Computed values

trigonal NbO6Zr2 (P-3m1), (0001)-plane biaxial strain: +3%, cell clamped out of plane by DFT (PBE) (remark: doubtful) → energy difference ΔE with respect to the unstrained lattice 29.59 meV per atom
KO3Br (R3m), +1.6% uniaxial strain along [1-100] by DFT (PBE) → energy difference ΔE with respect to the unstrained lattice 0.295 meV per atom, axial stress under uniaxial loading (tensile positive) 0.428 GPa
orthorhombic ReS2TaTe2 (Imm2), (010) biaxial strain, ε = -1.5% by SevenNet-0 (machine-learned potential) (remark: doubtful: it relaxed to a cell whose proportions differ from the given one's by over 8%) → energy difference ΔE with respect to the unstrained lattice 1.572 meV per atom, average of the two in-plane principal stresses (tension taken as positive) -0.697 GPa
monoclinic Al8Mo3 (C2/m), -2% uniaxial strain parallel to [010] by SevenNet-0 (machine-learned potential) (remark: doubtful: it relaxed to a cell whose proportions differ from the given one's by over 8%) → energy difference ΔE with respect to the unstrained lattice 0.574 meV per atom, axial stress under uniaxial loading (tensile positive) -0.648 GPa